First-principles data

Within r2SCAN with semicore states, an In atom (bonded to 5 O at 2.11 to 2.18 Å) in low-density amorphous InGaZnO$_{4}$ (5.24 g/cm³) (quenched sample no. 8, free of defects) (remark: such values missed their lab check, which had only other elements; a learned potential made the glass) is found to have a quadrupole coupling C_Q of ¹¹⁵In of 282 MHz.

An In atom (neighbours O at 2.05, 2.07, 2.19, 2.19 and 2.35 Å; nearest metal In at 3.21 Å; 2.08 Å from the defect) at an O vacancy (charge +2; the missing O was bonded to 1 In and 2 Ga; nearest metals In at 2.1 Å, Ga at 2.6 Å, Ga at 2.7 Å, Zn at 3.2 Å and In at 3.3 Å) in amorphous In-Ga-Zn-O (In:Ga:Zn = 2:1:1) was studied in LAK on r2SCAN geometries (remark: such values missed their lab check, which had only other elements; a learned potential made the glass), where its quadrupole coupling C_Q of ¹¹⁵In equals -355 MHz and its field-gradient asymmetry η equals 0.86.

An In atom (neighbours O at 2.00, 2.11, 2.13, 2.22 and 2.46 Å; nearest metal Ga at 2.89 Å; 2.68 Å from the defect) at an O vacancy (charge +2; the missing O was bonded to 2 In and 1 Zn; nearest metals Zn at 2.2 Å, In at 2.3 Å, In at 2.7 Å, Zn at 3.2 Å and In at 3.3 Å) in amorphous In-Ga-Zn-O (In:Ga:Zn = 5:1:3) was studied in LAK on r2SCAN geometries (remark: such values missed their lab check, which had only other elements; a learned potential made the glass), where its quadrupole coupling C_Q of ¹¹⁵In equals -367 MHz and its field-gradient asymmetry η equals 0.45.

Within HSE06 on r2SCAN geometries, an In atom (bonded to 5 O at 2.05 to 2.26 Å) in amorphous In-Ga-Zn-O (In:Ga:Zn = 10:1:1) (quenched sample no. 2, free of defects) (remark: such values missed their lab check, which had only other elements; a learned potential made the glass) is found to have a quadrupole coupling C_Q of ¹¹⁵In of -244 MHz.

An In atom (bonded to 6 O; 2.44 Å from the defect) at interstitial H (charge +1; as a hydroxyl; nearest metals In at 2.4 Å, In at 2.8 Å, In at 2.8 Å, In at 2.9 Å and Ga at 3.0 Å) in amorphous In-Ga-Zn-O (In:Ga:Zn = 4:1:1) was studied in LAK on r2SCAN geometries (remark: such values missed their lab check, which had only other elements; a learned potential made the glass), where its quadrupole coupling C_Q of ¹¹⁵In equals -220 MHz.

An In atom (bonded to 6 O; 3.81 Å from the defect) at an O vacancy holding one H (charge +1; as H on metal; the missing O was bonded to 1 In, 2 Ga and 1 Zn; nearest metals Ga at 1.8 Å, In at 2.0 Å, Ga at 2.5 Å, Zn at 2.6 Å and Ga at 3.7 Å) in amorphous In-Ga-Zn-O (In:Ga:Zn = 1:2:1) was studied in HSE06 on r2SCAN geometries (remark: such values missed their lab check, which had only other elements; a learned potential made the glass), where its quadrupole coupling C_Q of ¹¹⁵In equals -118 MHz.

Within r²SCAN, an In atom (neighbours O at 2.05, 2.15, 2.26, 2.40 and 2.64 Å; H at 1.72 Å; nearest metal Ga at 3.20 Å; 1.72 Å from the defect) at interstitial H (charge -1; as H on metal; nearest metals In at 1.7 Å, Ga at 2.5 Å, Ga at 2.6 Å, Ga at 3.3 Å and Ga at 3.3 Å) in amorphous In-Ga-Zn-O (In:Ga:Zn = 2:2:1) (remark: such values missed their lab check, which had only other elements; a learned potential made the glass; the structure isn't a minimum in HSE06; usually not the lowest form at this charge) is found to have a quadrupole coupling C_Q of ¹¹⁵In of -544 MHz and a field-gradient asymmetry η of 0.85.

Within LAK on r2SCAN geometries, an In atom (bonded to 5 O; to 6 O without the defect; 2.56 Å from the defect) at an O vacancy (charge 0; the missing O was bonded to 3 In and 1 Zn; nearest metals Zn at 1.8 Å, In at 2.1 Å, In at 2.6 Å, In at 2.7 Å and Ga at 3.1 Å) in amorphous In-Ga-Zn-O (In:Ga:Zn = 4:2:3) (remark: such values missed their lab check, which had only other elements; a learned potential made the glass) is found to have a quadrupole coupling C_Q of ¹¹⁵In of -200 MHz.

An In atom (bonded to 5 O; 2.92 Å from the defect) at an O vacancy (charge 0; the missing O was bonded to 3 In and 1 Zn; nearest metals Zn at 1.6 Å, In at 1.9 Å, In at 2.5 Å, In at 2.9 Å and In at 3.1 Å) in amorphous In-Ga-Zn-O (In:Ga:Zn = 3:1:2) was studied in r²SCAN (remark: such values missed their lab check, which had only other elements; a learned potential made the glass; it may ionize in a larger cell), where its quadrupole coupling C_Q of ¹¹⁵In equals 279 MHz and its field-gradient asymmetry η equals 0.61.

Within HSE06 on r2SCAN geometries, an In atom (bonded to 6 O; to 5 O without the defect; 3.14 Å from the defect) at interstitial H (charge -1; as a hydroxyl; nearest metals In at 2.7 Å, In at 2.8 Å, In at 2.9 Å, In at 3.0 Å and In at 3.1 Å) in am-In$_{2}$O$_{3}$ (remark: such values missed their lab check, which had only other elements; a learned potential made the glass; it may ionize in a larger cell; metals trap two of the electrons, and in HSE06 such forms are almost never as stable as charge +1) is found to have a quadrupole coupling C_Q of ¹¹⁵In of -219 MHz.

Within HSE06 on r2SCAN geometries, an In atom (bonded to 4 O; to 5 O without the defect; 2.38 Å from the defect) at an O vacancy (charge 0; the missing O was bonded to 3 In and 1 Zn; nearest metals In at 2.0 Å, In at 2.4 Å, Zn at 2.6 Å, In at 2.8 Å and Zn at 3.4 Å) in indium zinc oxide (amorphous, 1 In per 1 Zn) (remark: such values missed their lab check, which had only other elements; a learned potential made the glass) is found to have a quadrupole coupling C_Q of ¹¹⁵In of 170 MHz.

Within r²SCAN, an In atom (bonded to 5 O at 2.10 to 2.24 Å) in amorphous In-Ga-Zn-O (In:Ga:Zn = 5:1:6) (quenched sample no. 1, free of defects) (remark: such values missed their lab check, which had only other elements; a learned potential made the glass) is found to have a quadrupole coupling C_Q of ¹¹⁵In of 322 MHz and a field-gradient asymmetry η of 0.47.

An In atom (bonded to 5 O at 2.10 to 2.35 Å) in indium zinc oxide (amorphous, 1 In per 5 Zn) (quenched sample no. 1, free of defects) was studied in LAK on r2SCAN geometries (remark: such values missed their lab check, which had only other elements; a learned potential made the glass; the sign means little, as η is near 1), where its quadrupole coupling C_Q of ¹¹⁵In equals -101 MHz.

An In atom (bonded to 5 O; 3.73 Å from the defect) at interstitial H (charge +1; as a hydroxyl; nearest metals In at 2.5 Å, In at 2.7 Å, In at 2.8 Å, In at 2.8 Å and In at 2.9 Å) in indium zinc oxide (amorphous, 5 In per 1 Zn) was studied in r²SCAN (remark: such values missed their lab check, which had only other elements; a learned potential made the glass), where its quadrupole coupling C_Q of ¹¹⁵In equals 297 MHz and its field-gradient asymmetry η equals 0.63.

An In atom (bonded to 5 O; 2.07 Å from the defect) at an O vacancy (charge +2; the missing O was bonded to 1 In and 2 Ga; nearest metals Ga at 1.7 Å, Ga at 1.8 Å, In at 2.1 Å, Ga at 3.0 Å and Ga at 3.2 Å) in amorphous In-Ga oxide (In:Ga = 1:1) was studied in LAK on r2SCAN geometries (remark: such values missed their lab check, which had only other elements; a learned potential made the glass), where its quadrupole coupling C_Q of ¹¹⁵In equals -295 MHz.

An In atom (bonded to 5 O; 3.57 Å from the defect) at an O vacancy holding one H (charge -1; as H on metal; the missing O was bonded to 2 In and 1 Ga; nearest metals Ga at 1.9 Å, In at 2.2 Å, In at 2.5 Å, In at 3.5 Å and In at 3.7 Å) in amorphous In-Ga-Zn oxide (In:Ga:Zn = 3:1:1) was studied in r²SCAN (remark: such values missed their lab check, which had only other elements; a learned potential made the glass; it may ionize in a larger cell; metals trap two of the electrons, and in HSE06 such forms are almost never as stable as charge +1), where its quadrupole coupling C_Q of ¹¹⁵In equals 199 MHz and its field-gradient asymmetry η equals 0.26.

An In atom (bonded to 5 O; 2.51 Å from the defect) at interstitial H (charge +1; as a hydroxyl; nearest metals Ga at 2.3 Å, In at 2.5 Å, In at 2.5 Å, Ga at 2.7 Å and Ga at 2.9 Å) in indium gallium oxide (amorphous, 1 In per 2 Ga) was studied in LAK on r2SCAN geometries (remark: such values missed their lab check, which had only other elements; a learned potential made the glass), where its quadrupole coupling C_Q of ¹¹⁵In equals -276 MHz.

An In atom (neighbours O at 2.10, 2.12, 2.13, 2.14 and 2.18 Å; nearest metal Zn at 2.97 Å; 2.17 Å from the defect) at an O vacancy (charge +2; the missing O was bonded to 3 In; nearest metals In at 2.2 Å, In at 2.9 Å, In at 3.0 Å, Zn at 3.1 Å and Ga at 3.6 Å) in amorphous In-Ga-Zn-O (In:Ga:Zn = 2:1:2) was studied in r²SCAN (remark: such values missed their lab check, which had only other elements; a learned potential made the glass), where its quadrupole coupling C_Q of ¹¹⁵In equals 223 MHz and its field-gradient asymmetry η equals 0.23.